Computed values

Calculations on substitutional Si on the Ta site 0.6 Å below the N-terminated ε-TaN(10-11) surface with r²SCAN+rVV10 on rescaled rev-vdW-DF2 geometries (remark: the same calculation in rev-vdW-DF2 missed its lab check on pure metals; reference state: metastable, as a structure with a displaced host atom lies lower) yield a ΔE_seg (this site minus the equivalent site at 3.7 Å depth) of -3.36 eV.

Calculations on Ta on Al's site at the coherent twin boundary on (111) in Al (space group Fm-3m) with PBEsol on rescaled r²SCAN geometries (VASP) (remark: not checked against measurements; the reference site may not be converged) yield an E_seg at the site nearest the fault plane, negative for binding of -0.054 eV.

Calculations on As on In's site at the coherent twin boundary on (111) in InAs (space group F-43m) (a rotation twin, charge 0) with PBEsol on r²SCAN geometries (remark: not checked against measurements) yield an E_seg at the site nearest the fault plane, negative for binding of -0.019 eV and a minimum segregation energy among sites near the fault, negative if attractive of -0.051 eV.

Calculations on Cd on Ga's site at the prismatic stacking fault on (11-20) in GaN (space group P63mc) (with a shift of 1/2[1-101], charge -1) with PBEsol on r²SCAN geometries (remark: not checked against measurements) yield an E_seg at the site nearest the fault plane, negative for binding of -0.273 eV.

Calculations on a vacant nitrogen site at a basal (0001) fault of type I1 in aluminum nitride (space group P63mc) (net charge +1 e) with HSE06 on r²SCAN geometries (remark: not checked against measurements) yield a dopant segregation energy at the site closest to the fault plane, taken from the side of the polar fault with the lower dopant energy, negative values meaning segregation is favored of 0.165 eV and a dopant segregation energy at the most favorable site near the fault, taken from the side of the polar fault with the lower dopant energy, negative values meaning segregation is favored of 0.002 eV.

With PBEsol on r²SCAN geometries, we obtain for He in an interstitial site at the intrinsic (111) stacking fault in zinc telluride (space group F-43m) (net charge 0 e) (remark: not checked against measurements) a segregation energy at the lowest-energy site in the fault (negative = bound) of -0.099 eV.

Calculations on substitutional As on the Se site at the (111) intrinsic stacking fault in zinc(II) selenide (space group F-43m) (net charge -1 e) with r²SCAN (remark: not checked against measurements) yield a dopant segregation energy at the site closest to the fault plane, taken from the side of the polar fault with the lower dopant energy, negative values meaning segregation is favored of 0.024 eV and a dopant segregation energy at the most favorable site near the fault, taken from the side of the polar fault with the lower dopant energy, negative values meaning segregation is favored of 0.005 eV.

With RPBE on rescaled rev-vdW-DF2 geometries, we obtain for Pt in place of one Ni atom 0.7 Å below the Ni-terminated δ-Ni2Si(100) surface (axes b < a < c) (remark: the same calculation in rev-vdW-DF2 missed its lab check on pure metals) a ΔE_seg (this site minus the equivalent site at 3.8 Å depth) of -0.48 eV.

Calculations on Y substituting for Ru at the (111) coherent twin boundary in ruthenium metal (space group Fm-3m) with PBEsol on r²SCAN geometries (remark: not checked against measurements; the reference site may not be converged) yield an E_seg at the site nearest the fault plane, negative for binding of 0.481 eV and a minimum segregation energy among sites near the fault, negative if attractive of -0.136 eV.

With RPBE on rescaled rev-vdW-DF2 geometries, we obtain for the Cu_Si defect 3.0 Å beneath the Co/Si-terminated (100) surface of CoSi (remark: the same calculation in rev-vdW-DF2 missed its lab check on pure metals) a ΔE_seg (this site minus the equivalent site at 4.4 Å depth) of 0.02 eV.

Calculations on Ga substituting for Ir at the (111) coherent twin boundary in iridium (space group Fm-3m) with r²SCAN (remark: not checked against measurements) yield an E_seg at the site nearest the fault plane, negative for binding of -0.133 eV.

Calculations on a substitutional W atom in the top layer of Pt(111) with BEEF-vdW on rescaled rev-vdW-DF2 geometries (remark: the same calculation in rev-vdW-DF2 missed its lab check on pure metals; reference state: run without spin, though it may be magnetic) yield a ΔE_seg (this site minus the equivalent site at 4.6 Å depth) of 1.12 eV.